Cr₂FeO₈Sr (P-3m1, trigonal), uniaxial strain ∥ [11-20]: +1%
functional: PET-OMat-S (machine-learned potential)
energy difference ΔE with respect to the unstrained lattice: 0.283 meV per atom
longitudinal stress in uniaxial tension (+) or compression (−): 0.634 GPa

CoGe₂IrTa₂ (Pmc2₁, orthorhombic), +2.4% (100) biaxial strain
functional: PBEsol
energy difference ΔE with respect to the unstrained lattice: 16.18 meV per atom
mean in-plane normal stress in the tension-positive convention: 7.194 GPa

GeS₂ (I-42d, tetragonal), uniaxial strain ∥ [001]: +3%
functional: PET-OMat-S (machine-learned potential)
energy difference ΔE with respect to the unstrained lattice: 1.239 meV per atom
longitudinal stress in uniaxial tension (+) or compression (−): 0.523 GPa

C₃Sc₄ (I-43d, cubic), +0.5% (001) biaxial strain
functional: r²SCAN
energy difference ΔE with respect to the unstrained lattice: 0.453 meV per atom
mean in-plane normal stress in the tension-positive convention: 1.199 GPa

GePb₇Sn₈ (P-4, tetragonal), -0.8% (110) biaxial strain
functional: PBEsol
remark: doubtful
energy difference ΔE with respect to the unstrained lattice: 1.109 meV per atom

Co₄FePt (P6/mmm, hexagonal), +4.5% shear, axes [0001] and [11-20]
functional: EAM (force field)
energy difference ΔE with respect to the unstrained lattice: 2.374 meV per atom
shearing stress (τ): 1.460 GPa

A15 Zr3Au (Pm-3n), +3% biaxial strain in the (111) plane
functional: PET-OMat-S (machine-learned potential)
energy difference ΔE with respect to the unstrained lattice: 19.71 meV per atom
mean in-plane normal stress in the tension-positive convention: 5.008 GPa

Co₄Cu₅Ni (P2/m, monoclinic), +1.6% [100] uniaxial strain, lateral dimensions fixed
functional: EAM (force field)
energy difference ΔE with respect to the unstrained lattice: 2.109 meV per atom
longitudinal stress in uniaxial tension (+) or compression (−): 3.437 GPa

NiSiV (Pnma, orthorhombic), -3% (010) biaxial strain
functional: r²SCAN
remark: doubtful
energy difference ΔE with respect to the unstrained lattice: 17.53 meV per atom

As₂BGa₂P (Imm2, orthorhombic), +3% (001) biaxial strain
functional: PBEsol
energy difference ΔE with respect to the unstrained lattice: 15.05 meV per atom
mean in-plane normal stress in the tension-positive convention: 4.372 GPa

Fe₂O₇P₂ (C2/m, monoclinic), +1% [010] uniaxial strain, lateral dimensions fixed
functional: MACE-MPA-0 (machine-learned potential)
remark: doubtful: it relaxed to a cell whose proportions differ from the given one's by over 8%
energy difference ΔE with respect to the unstrained lattice: 0.637 meV per atom
longitudinal stress in uniaxial tension (+) or compression (−): 1.767 GPa

scheelite-type CaMoO₄, -1% (001) biaxial strain
functional: PBEsol
energy difference ΔE with respect to the unstrained lattice: 1.661 meV per atom
mean in-plane normal stress in the tension-positive convention: -1.826 GPa

Cu₃NiPt₄ (P4/mmm, tetragonal), uniaxial strain ∥ [100]: -1.5%
functional: PET-OMat-S (machine-learned potential)
energy difference ΔE with respect to the unstrained lattice: 1.273 meV per atom
longitudinal stress in uniaxial tension (+) or compression (−): -1.917 GPa

CuTi₃ (Pm-3m, cubic), +1% biaxial strain in (110), no Poisson relaxation
functional: EAM (force field)
energy difference ΔE with respect to the unstrained lattice: 2.380 meV per atom
mean in-plane normal stress in the tension-positive convention: 2.272 GPa

Hf2Ir2CoNiAl2 (P-4m2), +1% uniaxial strain along [100]
functional: SevenNet-l3i5 (machine-learned potential)
energy difference ΔE with respect to the unstrained lattice: -1.311 meV per atom
longitudinal stress in uniaxial tension (+) or compression (−): -0.670 GPa

beta-HgS (F-43m), +2.4% uniaxial strain along [110]
functional: AM05
energy difference ΔE with respect to the unstrained lattice: 2.043 meV per atom
longitudinal stress in uniaxial tension (+) or compression (−): 1.055 GPa

B19 PtTi (Pmma, orthorhombic), -2% (100) biaxial strain
functional: PET-MAD-S 1.6 (machine-learned potential)
energy difference ΔE with respect to the unstrained lattice: 14.45 meV per atom
mean in-plane normal stress in the tension-positive convention: -7.932 GPa

As₃Ba₅ (P6₃/mcm, hexagonal), +3% (0001) biaxial strain
functional: MACE-MPA-0 (machine-learned potential)
energy difference ΔE with respect to the unstrained lattice: 12.35 meV per atom
mean in-plane normal stress in the tension-positive convention: 1.645 GPa

BaPdS2 (Cmcm), -1% biaxial strain in the (001) plane
functional: optB88-vdW
energy difference ΔE with respect to the unstrained lattice: 1.781 meV per atom
mean in-plane normal stress in the tension-positive convention: -1.125 GPa

InNZr₃ (Pm-3m, cubic), uniaxial strain ∥ [001]: -1%
functional: BEEF-vdW
remark: doubtful
energy difference ΔE with respect to the unstrained lattice: -1.446 meV per atom

CaH₃Rb (Pm-3m, cubic), +0.8% (001) biaxial strain
functional: PET-OMat-S (machine-learned potential)
energy difference ΔE with respect to the unstrained lattice: 0.423 meV per atom
mean in-plane normal stress in the tension-positive convention: 0.445 GPa

N₂Pt (Pa-3, cubic), +1.5% [001] uniaxial strain, lateral dimensions fixed
functional: r²SCAN
energy difference ΔE with respect to the unstrained lattice: 4.769 meV per atom
longitudinal stress in uniaxial tension (+) or compression (−): 10.63 GPa

B2 AlRh (Pm-3m, cubic), +2% biaxial strain in (110), no Poisson relaxation
functional: PET-MAD-S 1.6 (machine-learned potential)
energy difference ΔE with respect to the unstrained lattice: 13.16 meV per atom
mean in-plane normal stress in the tension-positive convention: 7.606 GPa

PdPt₅Ta₄ (P4/mmm, tetragonal), uniaxial strain ∥ [100]: +4.5%
functional: HSE06
remark: doubtful
energy difference ΔE with respect to the unstrained lattice: 31.78 meV per atom